DFT (PBEsol) gives substitutional silicon on the aluminum site (SiAl) (site 4 of 6) in Ru2NiAgAl6 in #5 (1-in-18 replacement) a ΔE_sub of 0.83 eV.

HSE06 hybrid DFT gives a (010) slab of Sn2GeSi in #6 (H-terminated 6.4 Å slab) a theoretical bandgap of 2.37 eV.

DFT (PBEsol) gives Sc2SbTe in #160 a density of states N(E) averaged over approximately EF ± 0.2 eV of 0.662 states/eV per atom and a Fermi velocity averaged over the Fermi surface of 3.007 10⁵ m/s.

DFT (PBEsol) predicts that substitutional aluminum on the nitrogen site (AlN) (site 1 of 2) in CoSb2-type iridium pernitride (1-in-24 replacement) has a ΔE_sub of 2.94 eV.